compound & space group & system & functional & remark & result & lab value \\
\hline
Hf2Ti2C3N & R-3m & (11-20) surface, 6.3 Å film & r2SCAN meta-GGA & - & mean distance to the nearest neighbour 2.047 Å; distance between the film's outermost nuclei 4.784 Å; shortest distance between two atoms 1.953 Å & - \\
indium tin antimonide (InSnSb) & P63mc, no. 186 & - & r²SCAN+SOC & - & density of states within about 0.4 eV of the Fermi level 0.386 states/eV per atom & - \\
intermetallic VW5Mo6(001) surface & Immm, no. 71 & 19.9 Å thick film & r2SCAN meta-GGA & - & mean distance to the nearest neighbour 2.684 Å; distance between the film's outermost nuclei 17.70 Å; shortest distance between two atoms 2.607 Å & - \\
SrB2S4 & P2/m & Te substituting for S (site 2 of 2), 1 in 16 & HSE06 hybrid DFT & - & substitution energy 1.63 eV & - \\
barium strontium gallium oxide (BaSrGa4O8) & P-31m, no. 162 & neutral Li interstitial, 42 atoms per supercell, pure elements as reference & r²SCAN+SOC & doubtful: it includes the strain energy of another functional's geometry & formation energy 0.82 eV & - \\
intermetallic SrAgBi(110) surface & F-43m, no. 216 & 12.5 Å thick film & HISS+SOC & - & calculated smallest direct gap 0.492 eV & - \\
ScNi2Zn10 & P-1 & Co substituting for Ni, 1 in 4 & HSE03 & - & density of states within about 0.4 eV of the Fermi level 0.355 states/eV per atom & - \\
TaO & Pm-3m & (110) surface, 12.8 Å film & AM05 & doubtful: it includes the strain energy of another functional's geometry & surface energy 2.97 J/m2 & - \\
ruthenium rhodium aluminum silicide (RuRhAlSi) & F-43m, no. 216 & (110) facet, 4.2 Å thick film & HSE12s & - & work function 4.74 eV & - \\
CePdSb & P63/mmc & - & r2SCAN meta-GGA & - & density of states within about 0.4 eV of the Fermi level 0.660 states/eV per atom; spin polarisation near the Fermi level 64.69 %; largest spin moment on one atom 0.979 μB & CePdSb (phase not stated): ordered moment 0.9 μB (for Ce, low temperature) \\
intermetallic Sc3Sn(111) surface & Pm-3m, no. 221 & 5.1 Å thick film & PET-OMAD-S (machine-learned potential) & - & surface energy 1.15 J/m2 & - \\
hafnium zirconium titanium nitride (Hf2ZrTiN4) & P4/mmm, no. 123 & C-for-N substitution (next to 4 Hf and 2 Zr), 1-in-16 replacement & DFT (PBEsol) & - & substitution energy 1.71 eV & - \\